| Crystal | Case | Functional | Remark | Shortest edge of the pseudocubic cell [Å] | Middle edge of the pseudocubic cell [Å] | Longest edge of the pseudocubic cell [Å] |
|---|---|---|---|---|---|---|
| monoclinic P21/c HfO2 with 18.8% cation-site Tb doping and 4.69% of O sites vacant for charge compensation | 0 GPa, Hf26Tb6O61 quasirandom supercell, single configuration | PBEsol | not checked against measurements | 5.180 | 5.205 | 5.318 |
| polar orthorhombic Hf0.5Zr0.5O2 (space group 29) with cation-site Zn at 3.12% and compensating O vacancies on 1.56% of the O sublattice | +2% biaxial strain relative to the polar phase's (001) plane, lowest-energy orientation for this phase, one Zr16Hf15ZnO63 SQS cell | r2SCAN | not checked against measurements | 4.998 | 5.150 | 5.366 |
| antipolar orthorhombic Pbca HfO2 with a lanthanum cation fraction of 6.25% and a compensating oxygen-vacancy concentration of 1.56% of O sites | -1% biaxial strain relative to the polar phase's (111) plane, lowest-energy orientation for this phase, one Hf30La2O63 SQS cell | PBEsol | not checked against measurements | 5.002 | 5.067 | 5.231 |
| La,V co-doped antipolar orthorhombic Pbca HfO2 with 3.12% La and 3.12% V on the cation sites | 0 GPa, Hf30LaVO64 quasirandom supercell, single configuration | r2SCAN | not checked against measurements | 5.018 | 5.077 | 5.236 |
| HfO2 (monoclinic, P21/c) with anion-site fractions of 1.56% N and 1.56% H | σ = 0, Hf32O62NH supercell | r2SCAN | not checked against measurements | 5.118 | 5.176 | 5.297 |
| polar orthorhombic (Pca21) ZrO2 with Ce on 6.25% of the cation sites | clamped to the polar phase's (001) plane at +3% biaxial strain, in its own lowest orientation, one quasi-random Zr30Ce2O64 cell | r2SCAN | not checked against measurements | 5.013 | 5.251 | 5.464 |
| tetragonal (P42/nmc) Hf0.5Zr0.5O2 with La on 6.25% of the cation sites and H on 3.12% of the anion sites | stress-free, one quasi-random Hf15Zr15La2O62H2 cell | r2SCAN | not checked against measurements | 5.114 | 5.129 | 5.238 |
| monoclinic (P21/c) Hf0.5Zr0.5O2 with Al on 12.5% of the cation sites and Mo on 6.25% of the cation sites | stress-free, one quasi-random Hf13Zr13Al4Mo2O64 cell | LDA | not checked against measurements | 5.021 | 5.072 | 5.238 |